Formula & Space group & Theory & Remark & Formation energy referenced to the P4/ncc phases of WSe$_3$ and MoSe$_3$ [meV per atom] \\
\hline
Mo$_3$WSe$_{12}$ & P4, #75 & PBE+D3(BJ) & doubtful: the cell and its end members may not have kept one structure & -0.267 \\